Calculated properties

Ag2TiCl6 (R-3), on the lattice of Ag2ZrCl6 / DSH / calculated Eg: 4.10 eV